formula  symmetry  theory  remark  result
Y2RuIr3Si4  P-4m2  r²SCAN  -  Fermi-level DOS including spin-orbit effects 0.41 per eV per atom; cohesive energy including spin-orbit coupling 6.29 eV/atom
V2Pd9In  P4/mmm  r²SCAN  -  electron occupation of the 5p subshell per indium atom 1.9; indium 5p band centre (filled states only, Fermi level at zero) -3.84 eV
Dy5Ho3N8  R-3m  r2SCAN shifted to the HSE06 gap  4f levels left out  computed offset of the absorption onset above the band gap 0.32 eV; absorption threshold for vertical transitions at α = 10 μm⁻¹ 1.33 eV; α_direct at λ = 589 nm 21 per μm; theoretical maximum power conversion efficiency of a 0.5 μm thick solar cell from direct absorption 21.7 %
Pd2GeO6  C2/m  r2SCAN+rVV10 shifted to the HSE06 gap  -  absorption threshold for vertical transitions at α = 1 μm⁻¹ 3.22 eV; computed offset of the absorption onset above the band gap 0.38 eV; absorption threshold for vertical transitions at α = 10 μm⁻¹ 3.58 eV; α_direct at λ = 589 nm 0.00 per μm; theoretical maximum power conversion efficiency of a 0.5 μm thick solar cell from direct absorption 2.3 %